Calculated properties

r2SCAN meta-GGA predicts that a (0001) slab of ZnGeWO6 (No. 149) has a surface formation energy of 0.51 J m-2.
r2SCAN meta-GGA gives the (0001) surface of CuZnTi4N3 (P3m1) a surface formation energy of 1.37 J m-2.
r2SCAN+rVV10 gives a (102) slab of Ca3TeSe2 (No. 59) a surface formation energy of 0.60 J m-2.
r2SCAN meta-GGA gives a (102) slab of Fe5Ni3 (No. 123) a surface formation energy of 2.48 J m-2.
r2SCAN meta-GGA gives a (112) slab of FeCoAl2 (No. 139) a surface formation energy of 2.13 J m-2.
r2SCAN meta-GGA gives a (0001) slab of W2OsN (No. 194) a surface formation energy of 2.33 J m-2.
r2SCAN meta-GGA gives a (11-23) slab of Zr6CN (No. 163) a surface formation energy of 1.93 J m-2.
r2SCAN meta-GGA predicts that a (01-11) slab of Ni2Ga2Ge (No. 156) (spin-paired calculation) has a surface formation energy of 1.12 J m-2.
r2SCAN+rVV10 gives a (10-10) slab of Ca2MgTe3 (No. 194) a surface formation energy of 0.61 J m-2.
r2SCAN meta-GGA predicts that the (110) surface of alpha-NbO2 (I41/a) has a surface formation energy of 1.23 J m-2.
r2SCAN+rVV10 gives a (001) slab of Sr2BeAs2 (No. 72) a surface formation energy of 0.74 J m-2.
r2SCAN+rVV10 gives a (001) slab of AgBi2O2(PO4) (No. 4) a surface formation energy of 0.47 J m-2.
r2SCAN meta-GGA gives a (001) slab of BeSi30N40 (No. 6) (remark: may be polar) a surface formation energy of 2.46 J m-2.
DFT (PBEsol) gives a (0001) slab of Hf9C6As4 (No. 164) a surface formation energy of 0.22 J m-2.
r2SCAN meta-GGA gives the (102) surface of LiCuGa2S4 (I-42m) a surface formation energy of 0.55 J m-2.
r2SCAN meta-GGA gives the (10-12) surface of Li2BaSrSb2 (P-3m1) a surface formation energy of 0.62 J m-2.